tetragonal PbTiO3 [P4mm], Re on Pb's site by DFT-HSE06 (remark: this charge state isn't settled) => distance from the Re atom to its nearest neighbour, O (charge -1) 2.02 Å, displacement of the Re atom from the lattice site (charge -1) 1.44 Å, distance from the Re atom to its nearest neighbour, O (charge -2) 2.03 Å, displacement of the Re atom from the lattice site (charge -2) 1.47 Å, distance from the Re atom to its nearest neighbour, O (charge -3) 2.04 Å, displacement of the Re atom from the lattice site (charge -3) 1.51 Å
polar orthorhombic zirconium oxide, rhenium atom occupying a zirconium lattice site (Re_Zr) by DFT-HSE06 => distance from the Re atom to its nearest neighbour, O (charge -5) 2.02 Å, displacement of the Re atom from the lattice site (charge -5) 0.99 Å
ferroelectric LN [R3c], rhenium atom occupying a lithium lattice site (Re_Li) by DFT-r2SCAN => distance from the Re atom to its nearest neighbour, O (charge +3) 2.01 Å, displacement of the Re atom from the lattice site (charge +3) 0.14 Å, distance from the Re atom to its nearest neighbour, O (charge +2) 2.04 Å, displacement of the Re atom from the lattice site (charge +2) 0.32 Å, distance from the Re atom to its nearest neighbour, O (charge 0) 2.09 Å, displacement of the Re atom from the lattice site (charge 0) 0.40 Å